Relaxed structures from a DFT study of these cases:
- a 2-atom Co cluster on monolayer MoTe2
- a single Co adatom on monolayer MoTe2
- a 3-atom Co cluster on monolayer MoTe2
- a 4-atom Co cluster on monolayer MoTe2
- a 5-atom Co cluster on monolayer MoTe2
- a 6-atom Co cluster on monolayer MoTe2

They can include metastable forms and reference structures, such as a clean host or a free molecule. Learned potentials proposed many of the starting structures, and made any amorphous part.

A slab (Co5Mo16Te32, net moment 9 μB), relaxed in r2SCAN+rVV10:
53
Lattice="14.1584 0 0 7.0792 12.2615 0 0 0 22.1" pbc="T T F"
Te 8.804 0.918 1.818
Te 12.384 0.95 1.809
Te 6.973 4.097 1.823
Te 8.784 7.189 1.808
Te 1.752 1.03 1.924
Te 3.493 4.098 1.926
Te 5.319 7.148 1.95
Te 16.009 7.197 1.858
Te 7.102 10.233 1.942
Te 10.616 10.201 1.923
Te 14.145 10.171 1.926
Te 17.7 10.225 1.947
Te 5.287 1.008 1.969
Te 12.453 7.133 2.045
Te 10.544 4.047 2.051
Te 14.166 4.152 2.053
Mo 8.529 2.87 3.622
Mo 14.14 0.039 3.725
Mo 10.604 0.052 3.704
Mo 12.455 2.821 3.706
Mo 5.276 3.115 3.711
Mo 7.124 6.094 3.706
Mo 17.68 6.152 3.737
Mo 10.449 6.327 3.704
Mo 5.332 9.209 3.719
Mo 8.873 9.165 3.724
Mo 12.371 9.241 3.749
Mo 15.941 9.168 3.737
Mo 10.562 12.23 3.729
Mo 14.186 12.206 3.71
Mo 1.8 3.027 3.75
Mo 14.447 6.299 3.824
Co 12.383 5.107 4.306
Co 10.361 3.959 4.578
Te 1.756 1.004 5.55
Te 5.3 1.016 5.467
Te 3.545 4.096 5.535
Te 5.338 7.153 5.486
Te 7.099 10.231 5.497
Te 10.597 10.216 5.549
Te 14.169 10.216 5.534
Te 17.713 10.24 5.487
Te 12.343 0.94 5.628
Te 8.835 0.965 5.559
Te 7.028 4.099 5.556
Te 14.282 4.111 5.622
Te 8.758 7.161 5.628
Te 12.473 7.25 5.623
Te 16.1 7.251 5.663
Co 11.866 3.374 6.26
Co 10.625 5.532 6.268
Co 9.367 3.364 6.475
Te 10.753 4.164 8.403

A slab (Co5Mo16Te32, net moment 9 μB), relaxed in r2SCAN+rVV10:
53
Lattice="14.1584 0 0 7.0792 12.2615 0 0 0 22.1" pbc="T T F"
Te 10.554 4.027 1.722
Te 12.307 7.159 1.806
Te 10.618 10.22 1.849
Te 14.228 10.245 1.752
Te 1.752 1.008 1.888
Te 5.282 1.033 1.888
Te 8.876 1.014 1.854
Te 12.446 0.991 1.877
Te 3.557 4.136 1.863
Te 7.067 4.098 1.877
Te 8.868 7.127 1.904
Te 17.737 10.197 1.893
Te 5.284 7.129 1.959
Te 15.906 7.125 1.958
Te 7.116 10.215 1.985
Te 14.115 4.229 2.429
Mo 8.855 3.062 3.642
Mo 12.505 9.258 3.554
Mo 14.176 12.232 3.62
Mo 10.646 0.002 3.655
Mo 12.041 2.965 3.706
Mo 5.299 3.093 3.674
Mo 10.604 5.909 3.66
Mo 7.105 6.118 3.701
Mo 5.319 9.174 3.734
Mo 8.93 9.156 3.719
Mo 15.905 9.234 3.665
Mo 10.606 12.234 3.67
Mo 0.024 0.003 3.798
Mo 2.033 2.96 3.753
Mo 3.547 6.086 3.807
Mo 13.98 6.652 3.831
Co 14.13 2.683 4.935
Co 12.793 4.906 5.043
Co 15.348 4.911 5.032
Co 11.879 7.474 5.231
Te 5.335 1.003 5.423
Te 8.833 1 5.424
Te 7.087 4.058 5.466
Te 5.372 7.141 5.536
Te 8.953 7.087 5.5
Te 7.13 10.163 5.518
Te 10.739 10.153 5.472
Te 14.15 10.217 5.46
Te 17.695 10.251 5.467
Te 1.843 0.936 5.623
Te 12.329 0.956 5.605
Te 10.47 4.032 5.66
Te 3.635 4.069 5.653
Te 16.02 7.342 5.671
Co 13.773 6.438 6.491
Te 14.138 3.977 7.129
Te 12.05 7.452 7.818

A slab (Co5Mo16Te32, net moment 5 μB), relaxed in PBEsol:
53
Lattice="13.9651 0 0 6.9826 12.0942 0 0 0 21.7983" pbc="T T F"
Te 1.757 1.004 1.898
Te 12.24 1.014 1.871
Te 10.456 4.031 1.931
Te 13.96 4.029 1.928
Te 5.246 7.047 1.898
Te 8.73 7.047 1.912
Te 12.209 7.059 1.934
Te 15.71 7.061 1.93
Te 6.988 10.075 1.927
Te 10.483 10.081 1.911
Te 13.956 10.094 1.93
Te 17.462 10.057 1.871
Te 5.237 1.031 2.018
Te 8.709 1.018 2.047
Te 3.515 4.018 1.953
Te 6.964 4.02 2.019
Mo 13.968 0.032 3.706
Mo 1.741 2.993 3.721
Mo 12.202 2.992 3.721
Mo 10.456 6.046 3.737
Mo 13.959 6.05 3.729
Mo 3.516 6.066 3.722
Mo 6.978 6.111 3.746
Mo 8.754 9.056 3.716
Mo 12.211 9.085 3.736
Mo 15.731 9.104 3.721
Mo 19.176 9.052 3.706
Mo 17.575 12.024 3.704
Mo 10.418 12.068 3.746
Mo 5.2 3.045 3.814
Mo 8.763 3.104 3.791
Mo 13.909 12.023 3.791
Te 8.849 0.938 5.427
Te 1.712 1.005 5.547
Te 12.255 0.997 5.543
Te 13.958 4.019 5.513
Te 5.223 7.085 5.548
Te 12.213 7.058 5.529
Te 15.717 7.068 5.512
Te 6.981 10.079 5.482
Te 17.484 10.053 5.545
Te 5.118 0.929 5.643
Te 3.354 4.111 5.589
Te 10.593 4.086 5.611
Te 6.992 4.174 5.644
Te 8.741 7.086 5.551
Te 13.976 9.95 5.607
Te 10.454 10.053 5.55
Co 7.079 0.003 6.676
Co 8.775 2.936 6.669
Co 5.197 3.046 6.653
Co 6.899 2.082 7.633
Co 8.724 0.981 8.03

A slab (Co5Mo16Te32, net moment 7 μB), relaxed in rev-vdW-DF2:
53
Lattice="14.1524 0 0 7.0762 12.2564 0 0 0 22.0907" pbc="T T F"
Te 1.79 1.022 1.931
Te 12.421 1.04 1.893
Te 5.318 7.131 1.931
Te 17.693 10.172 1.893
Te 3.557 4.075 2.001
Te 10.581 4.083 1.997
Te 14.134 4.092 1.973
Te 8.856 7.136 1.962
Te 12.364 7.161 2.009
Te 15.906 7.162 1.973
Te 7.093 10.204 1.954
Te 10.632 10.212 1.962
Te 14.137 10.244 1.997
Te 5.317 1.046 2.068
Te 8.827 1.032 2.063
Te 7.06 4.064 2.068
Mo 14.166 0.027 3.736
Mo 19.443 9.168 3.736
Mo 17.822 12.18 3.699
Mo 12.359 3.031 3.773
Mo 15.901 3.035 3.765
Mo 10.584 6.121 3.813
Mo 14.146 6.132 3.791
Mo 7.073 6.189 3.789
Mo 17.705 6.161 3.765
Mo 8.872 9.177 3.766
Mo 12.375 9.222 3.813
Mo 15.938 9.229 3.773
Mo 10.56 12.229 3.789
Mo 5.271 3.085 3.867
Mo 8.868 3.112 3.859
Mo 14.122 12.213 3.859
Te 9.023 0.919 5.493
Te 7.072 10.217 5.526
Te 1.734 1.016 5.593
Te 12.423 0.992 5.575
Te 14.133 4.069 5.574
Te 3.386 4.173 5.628
Te 5.295 7.182 5.593
Te 8.843 7.185 5.616
Te 12.376 7.154 5.601
Te 15.926 7.175 5.574
Te 10.583 10.198 5.616
Te 17.736 10.194 5.575
Te 5.187 0.94 5.718
Te 10.699 4.107 5.687
Te 7.087 4.23 5.718
Te 14.176 10.13 5.687
Co 5.246 3.099 6.709
Co 7.214 0.085 6.852
Co 8.841 2.902 6.852
Co 6.872 2.162 7.823
Co 8.709 1.1 8.347

A slab (Co5Mo16Te32, net moment 7 μB), relaxed in PBEsol:
53
Lattice="13.9651 0 0 6.9826 12.0942 0 0 0 21.7983" pbc="T T F"
Te 8.752 0.97 1.827
Te 6.961 4.071 1.828
Te 1.709 1.006 1.885
Te 5.215 0.996 1.877
Te 12.226 0.992 1.874
Te 3.455 4.057 1.866
Te 5.253 7.058 1.94
Te 8.718 7.068 1.874
Te 15.726 7.064 1.87
Te 10.454 10.048 1.885
Te 13.969 10.035 1.866
Te 17.467 10.091 1.94
Te 7.003 10.09 1.968
Te 10.497 4.045 2.112
Te 13.923 4.049 2.107
Te 12.214 7.01 2.107
Mo 8.556 2.924 3.647
Mo 5.227 3.066 3.638
Mo 13.997 12.065 3.638
Mo 10.481 0.048 3.726
Mo 1.828 2.963 3.718
Mo 7.027 6.029 3.726
Mo 17.437 6.059 3.717
Mo 15.711 9.048 3.717
Mo 5.245 9.075 3.735
Mo 12.208 9.172 3.718
Mo 10.426 12.066 3.677
Mo 13.952 0.049 3.752
Mo 12.238 2.804 3.841
Mo 10.292 6.173 3.841
Mo 8.764 9.035 3.752
Mo 14.166 6.163 3.852
Co 12.181 5.017 4.702
Te 5.239 1.009 5.408
Te 8.666 0.949 5.506
Te 1.78 0.973 5.544
Te 3.562 4.026 5.504
Te 6.901 4.007 5.506
Te 5.246 7.043 5.507
Te 6.999 10.088 5.519
Te 10.461 10.126 5.544
Te 13.996 10.142 5.504
Te 17.45 10.092 5.507
Te 10.124 3.829 5.569
Te 15.859 7.141 5.642
Te 12.212 0.871 5.72
Te 14.279 3.985 5.705
Te 8.607 7.117 5.72
Te 12.336 7.35 5.704
Co 12.15 3.211 6.61
Co 10.601 5.893 6.61
Co 12.866 5.412 7.218
Co 11.311 4.515 8.32

A slab (Co5Mo16Te32, net moment 7 μB), relaxed in rev-vdW-DF2:
53
Lattice="14.1524 0 0 7.0762 12.2564 0 0 0 22.0907" pbc="T T F"
Te 1.734 1.019 1.932
Te 5.286 1.009 1.924
Te 8.866 0.981 1.872
Te 12.39 1.005 1.922
Te 3.504 4.11 1.911
Te 7.052 4.124 1.872
Te 8.834 7.163 1.922
Te 15.935 7.157 1.918
Te 10.595 10.185 1.931
Te 14.156 10.172 1.911
Te 5.322 7.154 1.983
Te 7.096 10.226 2.01
Te 17.702 10.224 1.983
Te 10.632 4.096 2.145
Te 14.116 4.102 2.149
Te 12.379 7.11 2.149
Mo 8.674 2.965 3.693
Mo 5.296 3.107 3.691
Mo 10.567 12.229 3.73
Mo 14.184 12.225 3.691
Mo 10.622 0.044 3.775
Mo 14.139 0.045 3.803
Mo 1.853 3.005 3.769
Mo 7.118 6.113 3.776
Mo 17.673 6.14 3.768
Mo 5.317 9.198 3.784
Mo 8.878 9.159 3.802
Mo 15.923 9.171 3.768
Mo 12.374 9.295 3.769
Mo 12.399 2.852 3.891
Mo 10.438 6.248 3.891
Mo 14.347 6.24 3.905
Co 12.347 5.086 4.747
Te 5.309 1.023 5.467
Te 1.803 0.988 5.6
Te 8.785 0.965 5.56
Te 10.267 3.885 5.622
Te 3.607 4.082 5.561
Te 6.997 4.061 5.56
Te 5.317 7.139 5.565
Te 7.09 10.222 5.578
Te 17.686 10.227 5.564
Te 10.602 10.26 5.6
Te 14.183 10.275 5.561
Te 16.067 7.233 5.694
Te 12.374 0.894 5.771
Te 14.461 4.036 5.766
Te 8.732 7.207 5.771
Te 12.495 7.442 5.766
Co 12.307 3.267 6.7
Co 10.752 5.961 6.7
Co 13.038 5.484 7.299
Co 11.486 4.589 8.44

A slab (Co6Mo16Te32, net moment 10 μB), relaxed in r2SCAN+rVV10:
54
Lattice="14.1584 0 0 7.0792 12.2615 0 0 0 22.1" pbc="T T F"
Te 8.828 1.033 1.947
Te 17.698 10.194 1.947
Te 1.755 1.005 2.024
Te 5.294 1.02 1.975
Te 3.549 4.092 1.955
Te 7.092 4.091 1.996
Te 10.641 4.079 2.03
Te 14.136 4.083 2.024
Te 15.919 7.141 1.975
Te 5.319 7.162 1.995
Te 8.862 7.16 1.999
Te 12.39 7.15 1.991
Te 7.083 10.241 2.03
Te 10.618 10.22 1.991
Te 14.149 10.212 1.988
Te 12.408 1.033 2.106
Mo 7.079 0.017 3.762
Mo 8.848 3.035 3.792
Mo 1.796 3.081 3.759
Mo 5.301 3.064 3.768
Mo 7.09 6.137 3.789
Mo 10.636 6.145 3.798
Mo 17.692 6.124 3.768
Mo 14.153 6.155 3.795
Mo 8.87 9.204 3.797
Mo 12.377 9.189 3.789
Mo 15.943 9.188 3.762
Mo 19.441 9.211 3.792
Mo 10.637 12.245 3.795
Mo 17.592 12.2 3.754
Mo 12.392 3.128 3.862
Mo 7.135 12.233 3.862
Te 14.162 10.22 5.548
Te 12.255 0.944 5.551
Te 5.332 1.023 5.569
Te 8.816 1.002 5.589
Te 3.561 4.1 5.567
Te 7.064 4.081 5.568
Te 10.537 4.137 5.64
Te 5.297 7.142 5.568
Te 8.856 7.157 5.585
Te 12.393 7.164 5.6
Te 15.941 7.171 5.569
Te 7.082 10.123 5.64
Te 10.631 10.216 5.6
Te 17.665 10.199 5.589
Te 1.872 1.105 5.656
Te 14.281 4.134 5.656
Co 0.021 0.024 6.803
Co 12.42 3.072 6.802
Co 14.404 2.185 7.704
Co 12.319 0.981 8.054
Co 14.195 0.403 9.135
Co 12.755 2.897 9.133

A slab (Co6Mo16Te32, net moment 12 μB), relaxed in r2SCAN+rVV10:
54
Lattice="14.1584 0 0 7.0792 12.2615 0 0 0 22.1" pbc="T T F"
Te 1.764 1.024 1.968
Te 5.314 1.027 1.968
Te 8.854 1.021 1.954
Te 12.38 1.014 1.959
Te 3.54 4.124 2.015
Te 7.077 4.098 1.959
Te 10.619 4.087 1.964
Te 14.157 4.092 1.953
Te 8.845 7.149 1.954
Te 12.399 7.149 1.958
Te 7.047 10.2 2.015
Te 10.621 10.212 1.968
Te 14.19 10.199 2.015
Te 5.285 7.172 2.104
Te 15.957 7.164 2.104
Te 17.694 10.187 2.104
Mo 3.54 0 3.761
Mo 7.099 0.025 3.763
Mo 14.142 0.02 3.767
Mo 10.612 0.059 3.788
Mo 5.335 3.07 3.767
Mo 8.838 3.06 3.752
Mo 12.399 3.058 3.751
Mo 15.897 3.07 3.763
Mo 7.134 6.107 3.788
Mo 10.62 6.144 3.751
Mo 14.11 6.094 3.787
Mo 8.861 9.167 3.763
Mo 12.38 9.172 3.767
Mo 3.545 6.097 3.881
Mo 5.336 9.217 3.881
Mo 15.897 9.209 3.881
Te 10.619 4.087 5.529
Te 1.768 1.025 5.553
Te 5.313 1.023 5.553
Te 8.835 1.06 5.58
Te 12.398 1.056 5.577
Te 3.535 3.95 5.595
Te 7.105 4.062 5.577
Te 14.132 4.056 5.58
Te 8.889 7.146 5.58
Te 12.355 7.143 5.577
Te 10.618 10.215 5.553
Te 7.199 10.283 5.594
Te 14.042 10.29 5.595
Te 5.439 7.079 5.701
Te 15.8 7.077 5.699
Te 17.697 10.366 5.701
Co 3.536 6.042 6.897
Co 5.389 9.238 6.899
Co 15.851 9.243 6.9
Co 4.671 7.494 8.362
Co 16.546 7.534 8.364
Co 17.719 9.492 8.365

A slab (Co6Mo16Te32, net moment 10 μB), relaxed in r2SCAN+rVV10:
54
Lattice="14.1584 0 0 7.0792 12.2615 0 0 0 22.1" pbc="T T F"
Te 1.788 1.017 1.919
Te 5.308 1.021 1.94
Te 8.834 1.034 1.941
Te 12.377 1.011 1.937
Te 10.588 4.093 1.93
Te 14.163 4.102 1.914
Te 8.841 7.148 1.923
Te 15.921 7.153 1.934
Te 7.069 10.184 1.933
Te 17.701 10.191 1.943
Te 12.396 7.146 1.965
Te 10.617 10.234 1.974
Te 14.174 10.233 1.978
Te 3.577 4.104 2.221
Te 7.034 4.093 2.154
Te 5.294 7.101 2.165
Mo 12.386 3.097 3.702
Mo 10.597 6.136 3.744
Mo 8.841 9.172 3.748
Mo 12.393 9.197 3.746
Mo 7.107 12.24 3.704
Mo 17.664 12.238 3.73
Mo 3.537 0.035 3.768
Mo 7.084 0.043 3.762
Mo 8.913 3.022 3.776
Mo 15.787 2.988 3.763
Mo 14.178 6.113 3.759
Mo 15.958 9.181 3.76
Mo 19.464 9.27 3.783
Mo 5.362 2.865 3.923
Mo 7.24 6.214 3.894
Mo 17.534 6.269 3.918
Co 5.253 5.103 4.87
Te 12.387 1.019 5.47
Te 10.682 4.088 5.536
Te 12.378 7.149 5.526
Te 10.613 10.21 5.524
Te 14.17 10.229 5.52
Te 7.112 10.273 5.54
Te 1.718 0.955 5.564
Te 8.876 0.991 5.572
Te 14.069 4.082 5.562
Te 8.983 7.226 5.641
Te 17.681 10.249 5.572
Te 5.312 0.826 5.712
Te 15.755 7.257 5.698
Te 3.191 3.905 5.769
Te 7.392 4.107 5.827
Te 5.498 7.418 5.833
Co 5.309 3.111 6.626
Co 3.563 6.148 6.644
Co 5.697 5.331 7.531
Co 3.875 4.237 8.194
Co 4.041 6.407 8.868

A slab (Co6Mo16Te32, net moment 8 μB), relaxed in r2SCAN+rVV10:
54
Lattice="14.1584 0 0 7.0792 12.2615 0 0 0 22.1" pbc="T T F"
Te 5.289 1.004 1.943
Te 8.859 0.996 1.901
Te 3.505 4.095 1.929
Te 7.073 4.103 1.911
Te 8.819 7.167 1.906
Te 15.928 7.163 1.911
Te 1.754 1.032 1.953
Te 12.395 1.024 1.951
Te 5.305 7.159 1.953
Te 7.104 10.236 1.985
Te 10.637 10.184 1.97
Te 14.139 10.169 1.956
Te 17.699 10.236 1.97
Te 10.644 4.074 2.162
Te 14.111 4.11 2.163
Te 12.349 7.091 2.201
Mo 8.719 2.967 3.736
Mo 5.3 3.094 3.7
Mo 7.083 6.142 3.748
Mo 17.678 6.145 3.74
Mo 5.314 9.203 3.746
Mo 10.58 12.236 3.748
Mo 14.187 12.243 3.706
Mo 10.608 0.035 3.763
Mo 14.165 0.038 3.777
Mo 1.835 3.025 3.783
Mo 8.876 9.17 3.769
Mo 15.937 9.172 3.755
Mo 12.386 9.261 3.825
Mo 12.416 2.876 3.922
Mo 10.385 6.209 3.868
Mo 14.342 6.251 3.887
Co 12.351 5.109 4.836
Te 5.31 1.023 5.477
Te 3.605 4.094 5.536
Te 7.005 4.086 5.529
Te 5.295 7.156 5.526
Te 7.091 10.221 5.53
Te 17.7 10.218 5.53
Te 1.793 1 5.583
Te 8.796 0.956 5.561
Te 10.594 10.24 5.586
Te 14.21 10.286 5.551
Te 12.392 0.837 5.707
Te 10.303 3.883 5.68
Te 16.082 7.228 5.652
Te 8.656 7.252 5.722
Te 14.46 4.116 5.796
Te 12.676 7.425 5.91
Co 10.696 6.144 6.462
Co 12.397 3.097 6.675
Co 12.747 5.354 7.483
Co 10.86 4.307 8.089
Co 12.827 3.504 8.906

A slab (Co6Mo16Te32, net moment 12 μB), relaxed in r2SCAN+rVV10:
54
Lattice="14.1584 0 0 7.0792 12.2615 0 0 0 22.1" pbc="T T F"
Te 12.363 0.951 1.837
Te 15.971 7.22 1.834
Te 1.762 1 1.898
Te 5.285 1.035 1.937
Te 8.84 1.037 1.93
Te 3.538 4.105 1.912
Te 7.074 4.075 1.909
Te 5.325 7.152 1.905
Te 7.091 10.21 1.914
Te 10.631 10.226 1.915
Te 14.142 10.227 1.925
Te 17.689 10.225 1.912
Te 10.613 4.122 2.005
Te 14.137 4.102 2.027
Te 8.876 7.136 1.98
Te 12.35 7.155 1.99
Mo 7.069 0.007 3.715
Mo 12.285 2.845 3.715
Mo 1.84 2.999 3.707
Mo 5.31 3.087 3.72
Mo 8.792 3.068 3.738
Mo 7.055 6.091 3.722
Mo 17.679 6.191 3.696
Mo 14.278 6.35 3.707
Mo 5.311 9.194 3.7
Mo 8.873 9.23 3.723
Mo 12.371 9.244 3.739
Mo 15.925 9.21 3.712
Mo 10.598 12.252 3.723
Mo 17.693 12.258 3.712
Mo 21.198 12.259 3.703
Mo 10.594 6.161 3.837
Co 14.024 4.176 4.554
Te 1.729 0.973 5.543
Te 5.289 1.035 5.505
Te 8.827 1.002 5.512
Te 7.052 4.079 5.548
Te 3.555 4.154 5.524
Te 5.304 7.165 5.497
Te 8.714 7.226 5.547
Te 7.069 10.215 5.493
Te 10.617 10.241 5.545
Te 17.695 10.22 5.499
Te 14.167 10.255 5.517
Te 12.39 0.884 5.595
Te 10.59 3.986 5.627
Te 12.475 7.234 5.64
Te 16.036 7.22 5.583
Co 15.382 3.407 6.269
Co 12.95 3.278 6.377
Co 14.255 5.519 6.408
Co 10.556 6.186 6.728
Co 12.363 5.117 7.675
Te 14.4 3.881 8.543

A slab (Co6Mo16Te32, net moment 4 μB), relaxed in r2SCAN+rVV10:
54
Lattice="14.1584 0 0 7.0792 12.2615 0 0 0 22.1" pbc="T T F"
Te 15.98 7.057 0.424
Te 3.595 3.857 1.764
Te 17.728 10.333 1.773
Te 5.421 7.126 1.855
Te 1.759 0.941 1.994
Te 5.31 0.935 2.015
Te 12.374 1.018 2.031
Te 14.106 3.929 1.956
Te 7.062 4.046 2.038
Te 10.591 4.055 2.008
Te 8.859 7.113 2.039
Te 12.285 7.171 2.008
Te 10.589 10.188 2.001
Te 14.098 10.192 2.001
Te 8.854 1.003 2.059
Te 7.046 10.186 2.061
Co 15.91 5.549 2.431
Co 17.24 7.844 2.466
Mo 14.866 7.589 2.865
Mo 3.808 5.762 3.678
Mo 14.141 0.001 3.824
Mo 1.826 2.969 3.78
Mo 5.251 2.986 3.79
Mo 12.312 3.038 3.845
Mo 8.849 3.056 3.828
Mo 10.587 6.038 3.846
Mo 7.06 6.119 3.805
Mo 8.871 9.168 3.832
Mo 19.288 9.247 3.78
Mo 16.124 9.721 3.824
Mo 10.595 12.198 3.828
Mo 14.149 12.245 3.834
Mo 17.735 12.216 3.843
Co 13.521 5.701 3.893
Mo 12.243 9.248 3.91
Co 15.749 5.704 4.859
Co 17.013 7.778 4.927
Co 14.439 7.94 5.04
Te 1.765 0.98 5.625
Te 5.29 0.991 5.619
Te 8.853 1.012 5.608
Te 12.384 1.006 5.649
Te 7.024 4.058 5.576
Te 5.271 7.118 5.63
Te 8.804 7.112 5.621
Te 7.019 10.17 5.564
Te 14.14 3.923 5.686
Te 3.544 3.994 5.701
Te 10.573 4.042 5.673
Te 12.233 7.146 5.744
Te 10.532 10.23 5.712
Te 14.117 10.299 5.748
Te 17.757 10.282 5.85
Te 15.796 7.075 6.972

A slab (Co6Mo16Te32, net moment 12 μB), relaxed in PBEsol:
54
Lattice="13.9651 0 0 6.9826 12.0942 0 0 0 21.7983" pbc="T T F"
Te 1.74 1.01 1.938
Te 5.242 1.011 1.939
Te 8.721 1.004 1.887
Te 12.227 1.004 1.887
Te 6.975 4.027 1.887
Te 10.474 4.032 1.912
Te 13.973 4.027 1.887
Te 3.491 4.056 1.943
Te 8.728 7.063 1.887
Te 12.22 7.063 1.887
Te 6.962 10.066 1.942
Te 10.474 10.07 1.94
Te 13.986 10.066 1.942
Te 5.218 7.065 2.034
Te 15.729 7.066 2.034
Te 17.457 10.058 2.033
Mo 3.491 -0.001 3.735
Mo 7.014 0.003 3.728
Mo 13.933 0.003 3.728
Mo 10.474 0.09 3.718
Mo 5.256 3.049 3.728
Mo 8.704 3.01 3.697
Mo 12.244 3.01 3.697
Mo 15.692 3.047 3.728
Mo 7.059 6.002 3.719
Mo 13.889 6.003 3.72
Mo 10.474 6.075 3.697
Mo 8.714 9.04 3.729
Mo 12.234 9.04 3.729
Mo 3.491 5.989 3.813
Mo 5.288 9.101 3.812
Mo 15.66 9.102 3.812
Te 1.733 1.014 5.519
Te 5.249 1.015 5.519
Te 8.722 1.049 5.542
Te 12.226 1.049 5.543
Te 7.014 4.005 5.543
Te 10.474 4.031 5.473
Te 13.934 4.005 5.542
Te 8.766 7.039 5.543
Te 12.182 7.039 5.544
Te 10.474 10.063 5.519
Te 3.491 3.909 5.611
Te 5.371 6.979 5.58
Te 15.577 6.981 5.58
Te 7.089 10.14 5.612
Te 13.859 10.14 5.612
Te 17.457 10.235 5.579
Co 17.456 6.067 6.761
Co 15.728 9.064 6.764
Co 19.185 9.062 6.764
Co 4.609 7.418 8.267
Co 16.34 7.417 8.267
Co 17.456 9.352 8.27

A slab (Co6Mo16Te32, net moment 12 μB), relaxed in rev-vdW-DF2:
54
Lattice="14.1524 0 0 7.0762 12.2564 0 0 0 22.0907" pbc="T T F"
Te 8.838 1.019 1.935
Te 12.391 1.019 1.935
Te 7.07 4.08 1.935
Te 14.159 4.08 1.935
Te 8.846 7.157 1.935
Te 12.382 7.157 1.935
Te 1.765 1.023 1.982
Te 5.311 1.024 1.982
Te 3.538 4.106 1.989
Te 10.614 4.086 1.955
Te 7.059 10.203 1.989
Te 10.615 10.209 1.982
Te 14.17 10.204 1.989
Te 5.292 7.158 2.069
Te 15.937 7.158 2.069
Te 17.691 10.197 2.069
Mo 3.538 0 3.786
Mo 7.103 0.006 3.78
Mo 14.125 0.006 3.781
Mo 10.614 0.085 3.769
Mo 5.326 3.084 3.781
Mo 8.826 3.053 3.75
Mo 12.403 3.053 3.75
Mo 15.902 3.084 3.78
Mo 7.149 6.086 3.769
Mo 14.08 6.086 3.769
Mo 10.614 6.151 3.75
Mo 8.837 9.166 3.78
Mo 12.392 9.166 3.781
Mo 3.538 6.077 3.855
Mo 5.351 9.218 3.855
Mo 15.877 9.218 3.855
Te 10.614 4.086 5.537
Te 1.759 1.027 5.581
Te 5.317 1.027 5.581
Te 8.84 1.06 5.598
Te 12.389 1.06 5.598
Te 7.107 4.061 5.598
Te 14.122 4.061 5.598
Te 5.431 7.078 5.637
Te 8.881 7.135 5.598
Te 12.347 7.135 5.598
Te 15.797 7.078 5.637
Te 10.614 10.202 5.581
Te 17.691 10.357 5.637
Te 3.538 3.978 5.662
Te 7.17 10.267 5.662
Te 14.059 10.268 5.662
Co 17.69 6.16 6.866
Co 15.949 9.176 6.866
Co 19.431 9.177 6.866
Co 4.664 7.519 8.398
Co 16.562 7.521 8.398
Co 17.691 9.472 8.398

A slab (Co6Mo16Te32, net moment 8 μB), relaxed in PBEsol:
54
Lattice="13.9651 0 0 6.9826 12.0942 0 0 0 21.7983" pbc="T T F"
Te 1.761 0.991 1.837
Te 8.743 7.06 1.839
Te 5.237 1.001 1.866
Te 8.705 1.026 1.894
Te 12.2 0.994 1.882
Te 10.437 4.042 1.875
Te 13.963 4.052 1.852
Te 12.236 7.048 1.921
Te 15.707 7.06 1.885
Te 6.973 10.036 1.876
Te 10.48 10.093 1.912
Te 13.987 10.089 1.929
Te 17.448 10.054 1.884
Te 6.932 4.038 2.098
Te 5.219 6.998 2.103
Te 3.513 4.059 2.155
Mo 12.214 3.056 3.65
Mo 7.016 12.074 3.646
Mo 3.484 0.037 3.71
Mo 6.976 0.037 3.72
Mo 15.559 2.921 3.696
Mo 8.794 2.985 3.742
Mo 13.996 6.026 3.722
Mo 10.448 6.058 3.7
Mo 8.738 9.038 3.693
Mo 12.229 9.078 3.705
Mo 15.742 9.055 3.727
Mo 19.179 9.145 3.727
Mo 17.414 12.067 3.687
Mo 7.186 6.155 3.817
Mo 5.256 2.804 3.851
Mo 17.286 6.192 3.876
Co 5.188 5 4.776
Te 12.221 1.002 5.424
Te 1.694 0.934 5.522
Te 8.745 0.976 5.536
Te 10.551 4.036 5.504
Te 13.877 4.014 5.521
Te 12.212 7.053 5.489
Te 7.016 10.129 5.486
Te 10.467 10.077 5.486
Te 13.976 10.089 5.495
Te 17.441 10.111 5.543
Te 8.869 7.14 5.617
Te 5.232 0.818 5.677
Te 3.131 3.846 5.664
Te 15.537 7.163 5.701
Te 5.434 7.301 5.73
Te 7.318 4.079 5.757
Co 5.243 3.101 6.509
Co 3.528 6.045 6.609
Co 5.658 5.283 7.337
Co 3.786 4.182 8.051
Co 4.225 6.167 8.782

A slab (Co6Mo16Te32, net moment 8 μB), relaxed in rev-vdW-DF2:
54
Lattice="14.1524 0 0 7.0762 12.2564 0 0 0 22.0907" pbc="T T F"
Te 1.772 0.995 1.876
Te 5.302 0.984 1.871
Te 12.363 1.002 1.931
Te 10.572 4.096 1.935
Te 14.139 4.104 1.889
Te 8.862 7.146 1.896
Te 15.928 7.155 1.95
Te 7.065 10.172 1.915
Te 10.616 10.212 1.948
Te 17.686 10.191 1.935
Te 8.825 1.052 1.954
Te 12.397 7.144 1.956
Te 14.176 10.227 1.973
Te 3.536 4.116 2.137
Te 7.022 4.073 2.179
Te 5.312 7.085 2.162
Mo 3.53 0.028 3.741
Mo 15.782 2.967 3.721
Mo 12.382 3.09 3.702
Mo 8.846 9.165 3.743
Mo 7.108 12.227 3.704
Mo 17.649 12.229 3.746
Mo 7.059 0.043 3.77
Mo 8.919 3.031 3.823
Mo 10.602 6.148 3.761
Mo 14.171 6.11 3.766
Mo 12.393 9.195 3.751
Mo 15.951 9.182 3.783
Mo 19.449 9.269 3.778
Mo 5.251 2.816 3.853
Mo 7.296 6.224 3.896
Mo 17.532 6.248 3.935
Co 5.365 5.009 4.731
Te 12.388 1.013 5.488
Te 10.608 10.218 5.533
Te 1.731 0.964 5.561
Te 8.855 0.987 5.598
Te 10.718 4.095 5.569
Te 14.081 4.061 5.563
Te 12.383 7.155 5.554
Te 14.156 10.231 5.551
Te 17.679 10.246 5.603
Te 7.107 10.254 5.556
Te 5.292 0.842 5.723
Te 3.198 3.978 5.66
Te 8.996 7.254 5.681
Te 15.741 7.253 5.737
Te 5.41 7.358 5.758
Te 7.501 4.179 5.929
Co 5.356 3.183 6.478
Co 17.656 6.158 6.834
Co 5.702 5.355 7.382
Co 3.858 4.15 8.089
Co 4.289 6.109 8.958
